* NiRuCu2 (I4/mmm): MACE-MPA-0 (machine-learned potential) Hill-averaged shear modulus G_H 63.44 GPa, VRH-averaged elastic modulus E 170.8 GPa, elastic tensor component C11 222.9 GPa, elastic tensor component C12 178.2 GPa, elastic tensor component C13 158.4 GPa, elastic tensor component C33 226.2 GPa
* CuAl3 (Pm-3m): PET-OMAD-S (machine-learned potential) Hill-averaged shear modulus G_H 33.77 GPa, VRH-averaged elastic modulus E 89.42 GPa, elastic tensor component C11 138.4 GPa, elastic tensor component C12 57.72 GPa, elastic tensor component C44 29.98 GPa, Voigt-Reuss-Hill Poisson ratio ν_VRH 0.324
* galena (PbS): DFT (LDA) Hill-averaged shear modulus G_H 34.90 GPa, VRH-averaged elastic modulus E 88.85 GPa, elastic tensor component C11 163.6 GPa, elastic tensor component C12 15.97 GPa, elastic tensor component C44 20.03 GPa, Voigt-Reuss-Hill Poisson ratio ν_VRH 0.273 [measured: shear modulus 31.9 GPa (galena, single crystal, 298 K), Young's modulus 83.3 GPa (galena, isotropic mean value for mineral), C11 126 GPa (cubic, single crystal, 298 K), C12 29.8 GPa (300 K), C44 25 GPa (galena, single crystal, 298 K), Poisson's ratio 0.28 (300 K, ultrasonic pulse-echo)]
* alpha-BeO: DFT (PBEsol) Hill-averaged shear modulus G_H 154.1 GPa, VRH-averaged elastic modulus E 373.8 GPa, elastic tensor component C11 435.8 GPa, elastic tensor component C12 125.5 GPa, elastic tensor component C13 89.37 GPa [measured: shear modulus 167 GPa (wurtzite), Young's modulus 300 GPa (ceramic), C11 460.6 GPa (wurtzite, 298 K, ultrasonic), C12 126.5 GPa (wurtzite, single crystal, 298 K, adiabatic), C13 88.4 GPa (bromellite, single crystal)]